ScCr$_2$Ge$_2$ (I4/mmm) (biaxial ε$_∥$ = -1%, (001) plane) was studied in GGA-PBEsol, where its magnetic moment per atom equals 0.0 Bohr magnetons per atom.

Within r²SCAN, BaCoC2O6 (R-3m) (spins ferromagnetic) is found to have a magnetic moment per atom of 0.3 Bohr magnetons per atom.

Within BEEF-vdW, FeMn$_3$Ni$_3$ (R3m) (using the FePt$_3$Ni$_3$ cell parameters) is found to have a magnetic moment per atom of 2.0 Bohr magnetons per atom.

AgNi2IO6 (R3) (+2% biaxial strain in the (0001) plane, other dimensions held) was studied in GAM (remark: not the ground state), where its magnetic moment per atom equals 0.4 Bohr magnetons per atom.

Cu$_3$TeF$_8$ (C222) was studied in GGA-PBEsol, where its magnetic moment per atom equals 0.1 Bohr magnetons per atom.

TiCr2AlC2 (P63/mmc) (+1% uniaxial strain along [0001]) was studied in GGA-PBEsol, where its magnetic moment per atom equals 0.2 Bohr magnetons per atom.

Within r²SCAN+rVV10, VWTa2Se8 (P3m1) (in the unit cell of Ta2WVS8) (remark: doubtful: the cells may be in different spin or electronic states, so their differences needn't come from the stated change) is found to have a magnetic moment per atom of 0.2 Bohr magnetons per atom.

Within BLYP, Rb$_2$MnBr$_4$ (Fmmm) (uniaxially strained by +2% along [001]) is found to have a magnetic moment per atom of 0.0 Bohr magnetons per atom.